First-principles data

With vdW-DF, we obtain for the zirconium platinum selenide ZrPt₂Se₆ (space group P3̄m1, no. 164) (+2.4% biaxial strain parallel to (0001)) an electronic DOS in a window of about ±0.2 eV centered on the Fermi energy of 0.168 states/eV per atom.
Calculations on the tungsten rhenium telluride WReTe₄ (space group P6̄m2, no. 187) (at a pressure of 6 GPa) with r²SCAN+rVV10 yield an electronic DOS in a window of about ±0.2 eV centered on the Fermi energy of 0.537 states/eV per atom.
With r²SCAN+SOC, we obtain for alpha-elemental tin (space group Fd3̄m, no. 227) (-1.5% biaxial strain parallel to (001)) an electronic DOS in a window of about ±0.2 eV centered on the Fermi energy of 0.037 states/eV per atom.
Calculations on the hafnium titanium ruthenium nitride Hf₂TiRuN₄ (space group Pmmm, no. 47) (at a pressure of 2 GPa) with LDA yield an electronic DOS in a window of about ±0.2 eV centered on the Fermi energy of 0.479 states/eV per atom.
Calculations on ScIn2P2As (space group P-6m2) with r²SCAN+D3(BJ) yield an electronic DOS in a window of about ±0.2 eV centered on the Fermi energy of 0.079 states/eV per atom.
With LAK, we obtain for TaNbN2 (space group Pmma) an electronic DOS in a window of about ±0.2 eV centered on the Fermi energy of 0.146 states/eV per atom.
Calculations on a sheet of strontium zirconium telluride SrZrTe₆ (biaxial strain ε∥ = +3.6%) with PBE yield an electronic DOS in a window of about ±0.2 eV centered on the Fermi energy of 0.485 states/eV per atom, a strain energy of 30.42 meV/atom and a mean normal membrane stress (tension positive) of 4.867 N/m.
Calculations on intermetallic WPt (space group Pmma, no. 51) (under biaxial strain of -3% in the (100) plane, other dimensions fixed) with LDA yield an electronic DOS in a window of about ±0.2 eV centered on the Fermi energy of 0.612 states/eV per atom, a mean Fermi velocity ⟨vF⟩ of 4.333 10⁵ m/s, a strain energy of 77.07 meV/atom and a ⟨σ∥⟩ (tension positive) of -30.07 GPa.
With vdW-DF-C09, we obtain for rhombohedral Sb (space group R-3m) (remark: doubtful) an electronic DOS in a window of about ±0.2 eV centered on the Fermi energy of 0.064 states/eV per atom.
Calculations on Co2Au2In3Al3 (space group Pm) (+2.4% biaxial strain in the (001) plane, other dimensions held) with r²SCAN (remark: doubtful) yield an electronic DOS in a window of about ±0.2 eV centered on the Fermi energy of 0.335 states/eV per atom.
With r²SCAN, we obtain for rock-salt tin antimonide (+1% uniaxial deformation along [111]) (remark: doubtful: the k-mesh, or the interpolation on it, may be too coarse) an electronic DOS in a window of about ±0.2 eV centered on the Fermi energy of 0.399 states/eV per atom and a mean Fermi velocity ⟨vF⟩ of 14.22 10⁵ m/s.
Calculations on CoNiPBr (space group P3m1, no. 156) with r²SCAN (remark: doubtful) yield an electronic DOS in a window of about ±0.2 eV centered on the Fermi energy of 0.471 states/eV per atom and a spin polarization near EF of -40.26 %.
With PBEsol, we obtain for BaCaNb2O6 (space group Fm-3m) an electronic DOS in a window of about ±0.2 eV centered on the Fermi energy of 0.251 states/eV per atom, a VRH shear modulus G of 85.17 GPa, a Young's modulus (Voigt–Reuss–Hill average) of 222.3 GPa, a c11 of 369.5 GPa, a c12 of 100.5 GPa and a c44 of 62.19 GPa.
Calculations on intermetallic MnNiAl (space group P6₃/mmc, no. 194) (+1% uniaxial deformation along [11̄00]) with LDA yield an electronic DOS in a window of about ±0.2 eV centered on the Fermi energy of 0.691 states/eV per atom, a spin polarization near EF of -38.09 % and a largest single-site spin moment (m_max) of 2.954 μ_B.
With PBEsol, we obtain for Li4NiPdAs4 (space group C2/m) (+0.5% biaxial strain in the (001) plane) an electronic DOS in a window of about ±0.2 eV centered on the Fermi energy of 0.197 states/eV per atom, a strain energy of 0.247 meV/atom and a ⟨σ∥⟩ (tension positive) of 0.582 GPa.
With r²SCAN, we obtain for CrS2 (space group P-3m1) an electronic DOS in a window of about ±0.2 eV centered on the Fermi energy of 0.539 states/eV per atom, a mean Fermi velocity ⟨vF⟩ of 3.663 10⁵ m/s, a spin polarization near EF of 69.71 % and a largest single-site spin moment (m_max) of 2.529 μ_B.
Calculations on SrSnTi2Se6 (space group P4/mmm) (at 1.5 GPa) with PBEsol (remark: doubtful) yield an electronic DOS in a window of about ±0.2 eV centered on the Fermi energy of 0.383 states/eV per atom.
With r²SCAN, we obtain for AlBBi₂ (space group R3m, no. 160) (at a pressure of 3 GPa) an electronic DOS in a window of about ±0.2 eV centered on the Fermi energy of 0.095 states/eV per atom.
With PBE, we obtain for Si₇C (space group Amm2, no. 38) an electronic DOS in a window of about ±0.2 eV centered on the Fermi energy of 0.085 states/eV per atom.
With PBE, we obtain for BaSnO₂S (space group P4mm, no. 99) (remark: doubtful) an electronic DOS in a window of about ±0.2 eV centered on the Fermi energy of 0.036 states/eV per atom.
Calculations on CSi₅ (space group I4̄m2, no. 119) with LDA yield an electronic DOS in a window of about ±0.2 eV centered on the Fermi energy of 0.061 states/eV per atom.
With r²SCAN, we obtain for intermetallic Zr₂PtNi (space group Amm2, no. 38) an electronic DOS in a window of about ±0.2 eV centered on the Fermi energy of 0.515 states/eV per atom and a mean Fermi velocity ⟨vF⟩ of 3.868 10⁵ m/s.
With PBE+SOC, we obtain for the silver selenide Ag₃Se₂ (space group P4̄2₁m, no. 113) an electronic DOS in a window of about ±0.2 eV centered on the Fermi energy of 0.868 states/eV per atom.
With PBEsol, we obtain for the zirconium iron telluride Zr₆FeTe₂ (space group P6̄2m, no. 189) an electronic DOS in a window of about ±0.2 eV centered on the Fermi energy of 0.816 states/eV per atom.